Simulation summary

compound	space group	case	theory	remark	result	measured
(10-10)-oriented YScPt surface	P-62m, #189	12.2 Å thick film	PET-OMAD-S (machine-learned potential)	-	surface energy 1.22 J/m2	-
Ca2Ti3PbO10	P-1, #2	-	DFT-PBEsol	-	mean distance from Pb to its 4 nearest neighbours 2.137 Å	-
Mn3Co8Si5	Pm-3m, #221	neutral Co vacancy, 32-atom supercell, elemental reference states	r²SCAN+rVV10	doubtful: it includes the strain energy of another functional's geometry	formation energy 1.62 eV	-
(11-20)-oriented Ti4SnC2P surface	P-6m2, #187	6.3 Å thick film	r²SCAN+D3(BJ)-ATM	-	computed band gap 0.00 eV	-
Mg3Ga2GeO8	Cm	neutral Mg-on-Ga antisite (site 2 of 2), 28-atom cell	DFT-PBEsol	-	net spin moment of the cell 1 μB; largest spin moment on one atom 0.170 μB	-
ordered Ge0.8Si0.2	Cm, #8	P-for-Si substitution (site 2 of 2), substituted fraction x = 1/6	r²SCAN+SOC	doubtful: it includes the strain energy of another functional's geometry	substitution energy 0.68 eV	-
Pd3Si4	C2/m	-	LDA (VWN)	-	density of states within about 0.4 eV of the Fermi level 0.333 states/eV per atom	-
3R-AgInO2	-	Li-for-Ag substitution, substituted fraction x = 1/7	DFT-HSE06	-	substitution energy -2.28 eV	-
Cs2LiAlH6	Fm-3m, #225	-	AM05	-	volume 14.7 Å³/atom	-
(110)-oriented CoFe surface	Pm-3m, #221	4.0 Å thick film	HSE12s	-	computed band gap 0.00 eV	bulk CoFe (phase not stated): band gap 0 eV (metallic, no gap)
Ba2MnS3	Pnma, #62	neutral Mn vacancy, 48-atom simulation cell	DFT-r2SCAN	not the ground state	mean outward shift of the defect site's first shell of neighbours 0.271 Å; largest shift of a host atom 0.314 Å	-
ordered Si0.5Ge0.5S2	P21, #4	-	DFT (LDA)	-	hole mass (harmonic mean over directions) 1.269 m_e; shear modulus (Hill average) 10.49 GPa; Young's modulus (Hill average) 27.03 GPa; highest zone-centre vibration of the computed cell 571.5 cm⁻¹; energy of mixing from SiS2 and GeS2 in the P21/c structure 0.145 meV/atom; Poisson's ratio (Hill average) 0.288	-
(100)-oriented HfTa2N surface	P4/nmm, #129	9.8 Å thick film	SOGGA	-	work function 3.65 eV	-
Mg2YCu9	R-3m	-	DFT-r2SCAN	-	lattice constant a 4.976 Å; lattice constant c 23.93 Å	-
ZrCl2I2	P2/c, #13	neutral I vacancy, 30-atom supercell, elemental reference states	r²SCAN+D3(BJ)	-	formation energy 2.45 eV	-
Ru2NiCuAl2	P4mm	neutral Ni-on-Cu antisite, 24-atom cell	DFT-PBEsol	-	density of states within about 0.4 eV of the Fermi level 0.943 states/eV per atom	-